Hf$_6$IrTe$_2$ [P$\bar{6}$2m] was studied in DFT (r2SCAN), where its hafnium 5d density of states at the Fermi energy per eV per hafnium atom equals 0.65, its iridium 5d density of states at the Fermi energy per eV per iridium atom equals 0.23, its tellurium 5s density of states at the Fermi energy per eV per tellurium atom equals 0.012 and its tellurium 5p density of states at the Fermi energy per eV per tellurium atom equals 0.040.